optB88-vdW//rev-vdW-DF2 gives the reaction Al(C2H5)3* + ZrCpCl3* → Al(C2H5)3Cl* + ZrCpCl2* on Al-terminated D023-ZrAl3(110) (remark: this method puts whole depositions too far uphill) an energy change of the surface reaction, each species adsorbed on its own of -0.16 eV.